Al3Co2Cu in I4/mmm | revTPSS | D(E) averaged from about 0.4 eV below to about 0.4 eV above EF 0.494 states/eV per atom
AuMnZr6 in Fmmm | WC | D(E) averaged from about 0.4 eV below to about 0.4 eV above EF 1.150 states/eV per atom
In7NAs6 in R3m, with the lattice vectors of In7NP6 | DFT-r2SCAN | D(E) averaged from about 0.4 eV below to about 0.4 eV above EF 0.056 states/eV per atom
Ag2As2S7 in C2/m | DFT-HSE06 | D(E) averaged from about 0.4 eV below to about 0.4 eV above EF 0.336 states/eV per atom
Ti10B5CSi4 in Pm, under uniaxial strain of +0.5% in the [100] direction | DFT-PBEsol | D(E) averaged from about 0.4 eV below to about 0.4 eV above EF 0.489 states/eV per atom | energy difference ΔE with respect to the unstrained lattice 0.093 meV per atom | σ (uniaxial, tension positive) 0.738 GPa
ordered Hf0.5Ti0.5Ir2Zn in I-4m2 | DFT-r2SCAN | D(E) averaged from about 0.4 eV below to about 0.4 eV above EF 0.373 states/eV per atom | ΔE relative to the P4/mmm ordered structure (100% unlike pairs) 86.90 meV per atom
RuFeCa3Se8 in R3m | DFT-PBEsol | D(E) averaged from about 0.4 eV below to about 0.4 eV above EF 0.564 states/eV per atom | spin polarization P close to the Fermi level -11.02 % | maximum atom-resolved spin moment 2.644 Bohr magnetons
NiFePt10 in P2/m | r2SCAN+rVV10 (remark: not the ground state) | D(E) averaged from about 0.4 eV below to about 0.4 eV above EF 0.817 states/eV per atom | spin polarization P close to the Fermi level -16.29 % | maximum atom-resolved spin moment 3.587 Bohr magnetons